compound; space group; method; result
SrFePtO6; No. 149; DFT-r2SCAN; "magnitude of m_s(Fe) with SOC 2.14 Bohr magnetons; magnitude of m_s(Pt) with SOC 0.18 Bohr magnetons"
Np2ClF5; Immm; DFT-r2SCAN; magnitude of m_s(Np) with SOC 3.24 Bohr magnetons